First-principles data

| crystal | symmetry | case | theory | remark | result |
|---|---|---|---|---|---|
| cubic BAs | F-43m | interstitial C, charge +1, 1 unpaired electron, no free-carrier scattering | r2SCAN + T-matrix and Boltzmann transport | this method missed its lab check on dopants that give free carriers; leaves out scattering by the defect's spin or reorientation | 300 K lattice thermal conductivity at a defect density of 1E17 cm-3 1430 W m⁻¹ K⁻¹; phononic thermal conductivity at 300 K with 1 × 10¹⁸ defects per cubic centimeter 1230 W m⁻¹ K⁻¹; phonon thermal conductivity at 300 K and a defect density of 1 × 10¹⁹ cm⁻³ 591 W m⁻¹ K⁻¹; κ$_{L}$ at 300 K with 1 × 10²⁰ defects/cm³ 158 W m⁻¹ K⁻¹; lattice thermal conductivity at 300 K for a defect concentration of 1 × 10²¹ cm⁻³ 51.6 W m⁻¹ K⁻¹ |
| Ir | No. 225 | hydrogen interstitial, most stable position, H coordination: 6 Ir | r²SCAN | rough, from a coarse k-mesh | relaxation volume 2.7 Å^3 |